| Compound | Space group | System | Theory | Remark | Result |
|---|---|---|---|---|---|
| GaAlP2 | Pmc21 | +1.2% uniaxial strain along [001] | PBEsol | - | longest distance from P to its first shell of neighbours 2.389 Å; mean transverse strain -0.227 % |
| BPS4 | I222 | - | r2SCAN+D3(BJ) | - | longest distance from P to its first shell of neighbours 2.038 Å |
| Ge₃N₂P₂ | Pm, monoclinic | +1% biaxial strain parallel to (001) | PBE | - | longest distance from P to its first shell of neighbours 2.650 Å; strain normal to the (001) plane -0.972 % |
| B4N2AsP | P1 | +2% uniaxial strain along [001] | PBEsol | - | longest distance from P to its first shell of neighbours 2.013 Å; mean transverse strain -0.759 % |
| ordered In₀.₇₅Ga₀.₂₅P₀.₅As₀.₅ | Amm2, orthorhombic | under an applied pressure of 2 GPa | PBEsol | - | longest distance from P to its first shell of neighbours 2.529 Å; change in volume -2.875 % |
| Ga4PAsSb2 | Pm | -1.2% uniaxial strain along [100] | PBE | - | longest distance from P to its first shell of neighbours 2.468 Å; mean transverse strain 0.379 % |
| ordered GaP₀.₄As₀.₄Sb₀.₂ | Cm, monoclinic | -1% biaxial strain parallel to (001) | PBEsol | - | longest distance from P to its first shell of neighbours 2.384 Å; strain normal to the (001) plane 0.734 % |
| FeZnPBr | Pm, monoclinic | -0.8% biaxial strain parallel to (100) | PBE | - | longest distance from P to its first shell of neighbours 2.513 Å; strain normal to the (100) plane 0.688 % |
| Na₃MnCPO₇ | P2₁/m, monoclinic | under uniaxial strain of -2% in the [001] direction | PBEsol | - | longest distance from P to its first shell of neighbours 1.562 Å; mean transverse strain 0.817 % |
| manganese phosphorus trisulfide (MnPS₃) | C2/m, monoclinic | -0.8% biaxial strain parallel to (001) | rev-vdW-DF2 | - | longest distance from P to its first shell of neighbours 2.214 Å; strain normal to the (001) plane 0.325 % |
| InGa₅PAs₅ | Cm, monoclinic | +1.5% biaxial strain parallel to (010) | PBE | - | longest distance from P to its first shell of neighbours 2.589 Å; strain normal to the (010) plane -0.735 % |
| WP2 | C2/m | -0.75% uniaxial strain along [100] | PBEsol | - | longest distance from P to its first shell of neighbours 2.761 Å; mean transverse strain 0.175 % |
| ordered NbAs₀.₂₅P₀.₇₅ | Pmm2, orthorhombic | under uniaxial strain of +1.5% in the [010] direction | PBEsol | - | longest distance from P to its first shell of neighbours 2.546 Å; mean transverse strain -0.495 % |
| TaNbP2 | Pmm2 | - | PBEsol | - | longest distance from P to its first shell of neighbours 2.526 Å |
| ordered AlP₀.₈₇₅As₀.₁₂₅ | Pmm2, orthorhombic | under uniaxial strain of +2% in the [010] direction | PBE | - | longest distance from P to its first shell of neighbours 2.412 Å; mean transverse strain -0.504 % |
| GaAl₅N₃P₃ | Cm, monoclinic | -0.5% biaxial strain parallel to (001) | PBEsol | - | longest distance from P to its first shell of neighbours 2.451 Å; strain normal to the (001) plane 0.412 % |
| Rb₂AgPO₄ | P2₁/m, monoclinic | under an applied pressure of 9 GPa | PBEsol | - | longest distance from P to its first shell of neighbours 1.558 Å; change in volume -12.76 % |
| Al₂B₄N₃P₃ | Cm, monoclinic | -3% biaxial strain parallel to (001) | PBE+D3(BJ) | - | longest distance from P to its first shell of neighbours 1.876 Å; strain normal to the (001) plane 0.791 % |
| ordered In₀.₅Al₀.₅As₀.₅Sb₀.₂₅P₀.₂₅ | Pm, monoclinic | +2% biaxial strain parallel to (100) | PBE | - | longest distance from P to its first shell of neighbours 2.650 Å; strain normal to the (100) plane -2.026 % |
| ordered Ta₀.₅Nb₀.₅As₀.₅P₀.₅ | Imm2, orthorhombic | under uniaxial strain of +1.5% in the [100] direction | PBEsol | - | longest distance from P to its first shell of neighbours 2.555 Å; mean transverse strain -0.469 % |
| Al₆N₅P | Cm, monoclinic | -2% biaxial strain parallel to (001) | PBE | - | longest distance from P to its first shell of neighbours 2.240 Å; strain normal to the (001) plane 1.473 % |
| ordered AlP₀.₇₅As₀.₂₅ | Amm2, orthorhombic | under uniaxial strain of -1.2% in the [010] direction | r2SCAN | - | longest distance from P to its first shell of neighbours 2.390 Å; mean transverse strain 0.294 % |
| InGa7PAs7 | Cm | +1% biaxial strain in the (001) plane | PBE | - | longest distance from P to its first shell of neighbours 2.467 Å; strain normal to the (001) plane -0.601 % |
| LiFeP2O7 | P21 | -3% uniaxial strain along [001] | PBE | not the ground state | longest distance from P to its first shell of neighbours 1.621 Å; mean transverse strain 1.126 % |